Calculated properties

Within LAK, CuAuSn8 (C222, no. 21) is found to have a volume of 27 Å3/atom.